r2SCAN+rVV10 run on tetragonal (P42/nmc) ZrO2:Be with Be at a cation-site fraction of 3.12% and compensating V_O at an O-site fraction of 1.56%, polar-phase (001) in-plane lattice, ε∥ = +2%, this phase in its lowest-energy epitaxial orientation, single quasirandom Zr31BeO63 supercell (remark: not checked against measurements; the tetragonal cell is distorted, and is tetragonal only on average) finished: min(apc, bpc, cpc) = 5.055 angstrom, intermediate edge length of the pseudocubic cell = 5.179 angstrom, largest of the three pseudocubic cell lengths = 5.375 angstrom